r2SCAN meta-GGA run on Ca₂Pt₃O₈ (C2/m), 600 K finished: median heat-carrier speed in the least thermally conductive direction = 1.7 km/s, median τ of heat-carrying phonons along the direction of lowest κ = 18 ps